Calculated properties

HSE06+D3 predicts that H5NCl2 (space group Imm2, No. 44) has a theoretical band gap of 6.8 eV. r2SCAN+D3(BJ) predicts that GaAl3P4 (space group P3m1, No. 156) has a relative permittivity ε_r (electronic contribution, averaged over directions) of 7.864, a polarization-averaged long-wavelength refractive index of 2.804 and a linear birefringence (e-ray index minus o-ray index) of 0.045. PBEsol predicts that CsRbLi2S2 (space group P4mm, No. 99) has an electron band mass of 0.32 m_0. r2SCAN+rVV10 gives Zr2S3Te (space group Pmn21, No. 31) (remark: without LO-TO splitting) a highest optical phonon frequency at Γ of 325 cm-1. HSE06 predicts that Y2PtCu (space group Amm2) has a theoretical band gap of 0.0 eV. PBEsol gives In3Ni2 (space group Immm, No. 71) a lowest zone-center optical phonon frequency (negative if imaginary) of 19.97 cm-1. r²SCAN gives TaVTi4Ga2 (space group I4/mmm) (on the lattice of TaVMn4Ga2) (remark: without LO-TO splitting) a highest optical phonon frequency at Γ of 346 cm-1. MACE-MPA-0 (machine-learned potential) predicts that SrHg2In2 (space group I4/mmm, No. 139) has a lowest zone-center optical phonon frequency (negative if imaginary) of 24.22 cm-1. TM predicts that InAl3AsSb3 (space group Pm, No. 6) has a mean atomic volume of 29 A^3/atom. PBEsol gives tellurium(VI) oxide (TeO3) (space group P6322, No. 182) a lowest zone-center optical phonon frequency (negative if imaginary) of 185.9 cm-1, an isotropic average of the lattice thermal conductivity tensor at 300 K of 33.62 W/(m·K), a phonon thermal conductivity κ_ph in the plane normal to c at 300 K of 23.75 W/(m·K), a lattice thermal conductivity parallel to c (300 K) of 53.35 W/(m·K) and a Tr(κ_L)/3 at 300 K with zero isotopic mass variance of 34.82 W/(m·K). PBEsol predicts that CrAuTe4 (space group P2/m, No. 10) (remark: not the ground state) has a mean atomic volume of 26 A^3/atom. SevenNet-l3i5 (machine-learned potential) gives MoPt2Co (space group P4/mmm, No. 123) a G_VRH of 96.22 GPa, an E_Hill of 252.2 GPa, a C11 of 393.3 GPa, a C12 of 121.3 GPa, a C13 of 167.4 GPa and a C33 of 303.0 GPa. HSE06 gives fluorite-type PtIn2 (uniaxial [110] strain of +0.75%) a theoretical band gap of 0.0 eV. r2SCAN+SOC predicts that LiAgIn2 (space group Fm-3m, No. 225) has a mean atomic volume of 20 A^3/atom. PET-OMAD-S (machine-learned potential) predicts that NaCaCdBi (space group F-43m, No. 216) has a G_VRH of 16.91 GPa, an E_Hill of 42.86 GPa, a C11 of 48.06 GPa, a C12 of 22.08 GPa, a C44 of 20.17 GPa and a ν_H of 0.268. HSE06 predicts that RbRhTe2 (space group R-3m, No. 166) has a theoretical minimum direct energy gap of 1.265 eV. r2SCAN+D3(BJ) gives TaMo2S5Se (space group P3m1, No. 156) a mean atomic volume of 19 A^3/atom. PBEsol predicts that InAlTe2 (space group I4/mcm) has a heat of formation of -0.3 eV/atom. r²SCAN predicts that CdZnSn2O6 (space group R3, No. 146) has a reciprocal of the direction-averaged inverse hole effective mass of 2.646 m_0. optB88-vdW predicts that Sc2SiSe (space group R-3m, No. 166) has a heat of formation of -1.2 eV/atom. PET-OMat-S (machine-learned potential) predicts that LiMgP (space group P63mc, No. 186) has a bulk modulus of 47 GPa. PBEsol predicts that In2AlGaTe4 (space group I-42m, No. 121) (remark: without LO-TO splitting) has a highest optical phonon frequency at Γ of 303 cm-1. PBEsol predicts that RbKZn2Sb2 (space group P-3m1) (remark: doubtful) has a static relative permittivity of 19. When unstrained SnS2 (berndtite, P-3m1) is measured, the band gap is 2.1 eV. PBEsol+D3 gives stannic sulfide (SnS2) (space group Fd-3m, No. 227) (sheared by +1.8% between the [001] and [110] axes) a theoretical band gap of 1.1 eV. optPBE-vdW gives RbZnP (space group P4/nmm, No. 129) a mean atomic volume of 25 A^3/atom. PBEsol gives Ir2PtCu2Al3 (space group Cmm2) a lowest zone-center optical phonon frequency (negative if imaginary) of 56.45 cm-1, a dimensionless electron–phonon coupling λ_el-ph of 0.376 and an average distance an electron travels between collisions at 300 K of 7.467 nm. MACE-MPA-0 (machine-learned potential) predicts that GaPbIO6 (space group P312, No. 149) (ε_biax = +1% in the (0001) plane) has a total energy per atom referenced to zero strain of 2.081 meV per atom and an average of the two in-plane principal stresses (tension taken as positive) of 2.265 GPa. r²SCAN predicts that IrPtCu (space group P4/nmm, No. 129) has a mean atomic volume of 14 A^3/atom. LDA gives W2B3 (space group Imm2) (remark: doubtful: it includes the strain energy of another functional's geometry) a heat of formation of -0.3 eV/atom. r²SCAN predicts that Mg2Zn3Se3Te2 (space group R3m, No. 160) (remark: without LO-TO splitting) has a highest optical phonon frequency at Γ of 320 cm-1. optPBE-vdW gives K2SeS (space group P63mc) an electron band mass of 0.56 m_0. HSE06 predicts that SrZnInCd2 (space group C2, No. 5) has a density of states N(E) averaged over approximately E_F ± 0.4 eV of 0.413 states/eV per atom and a maximum phonon frequency at Γ (simulation cell) of 178.9 cm-1.